When the H<sub>i</sub> defect in BaMoO<sub>4</sub> (P2<sub>1</sub>/m) is calculated with HSE06 (remark: further charges may be stable), the charge-state transition level (+/0) referenced to the VBM is 4.09 eV, the charge-state transition level (+/0) under the CBM is 1.51 eV, the charge-state transition level (0/-) referenced to the VBM is 4.20 eV and the charge-state transition level (0/-) under the CBM is 1.40 eV. When Si on Al's site in AlPS4 (P-42c) is calculated with r2SCAN+rVV10 with HSE06 band edges, the charge-state transition level (+/0) referenced to the VBM is 2.25 eV, the charge-state transition level (+/0) under the CBM is 1.48 eV, the charge-state transition level (0/-) referenced to the VBM is 3.22 eV and the charge-state transition level (0/-) under the CBM is 0.50 eV. We ran DD-RSH-CAM on the La<sub>Cd</sub> defect in wurtzite CdSe (P6<sub>3</sub>mc) (remark: further charges may be stable) and found that its charge-state transition level (+/0) referenced to the VBM is 2.09 eV and its charge-state transition level (+/0) under the CBM is 0.02 eV. When the (Ca<sub>Hf</sub> + Sc<sub>Hf</sub>) complex in monoclinic HfO<sub>2</sub> is calculated with HSE06 (remark: the host may rearrange around Ca_Hf–Sc_Hf(-1)), the charge-state transition level (-/3-) referenced to the VBM is 1.63 eV and the charge-state transition level (-/3-) under the CBM is 4.06 eV.